First-principles data

With LDA, we obtain for a bilayer of H-WSeTe (Se-W-Te from the bottom) midway between AbA BaB and AbA CbC stacking (atomic planes listed from the bottom, A/B/C for anions and a/b/c for cations) (remark: not checked against measurements) a total energy minus that of the AbA BaB stacking sequence of 41.90 meV per unit cell, an interlayer spacing d (between the facing atomic planes) of 3.393 Å and an electrostatic potential difference (vacuum above minus vacuum below) of 1219.2 mV.
Calculations on a bilayer of H-MoSTe (S-Mo-Te from the bottom) in AbA AcA stacking (atomic planes listed from the bottom, A/B/C for anions and a/b/c for cations) with rev-vdW-DF2 (remark: not checked against measurements; rough, as the gap is nearly or fully closed; sensitive to the choice of valence shells) yield a total energy minus that of the AbA BaB stacking sequence of 83.25 meV per unit cell and an interlayer spacing d (between the facing atomic planes) of 3.795 Å.